strained cells' levels (r2SCAN, without spin-orbit coupling) run on Cu9Sc5Se12 (space group P31m), temperature: 300, bands: hse06, carriers: electrons, doping: 19 finished: conduction-band deformation potential = 1.0 eV
Meep, on r2SCAN with the gap of HSE06 run on Ni2FeS3 (space group P63/mcm) finished: WGP ER (λ = 193 nm) = 38.1 dB, TM transmittance of the wire-grid polarizer at 193 nm = 29 %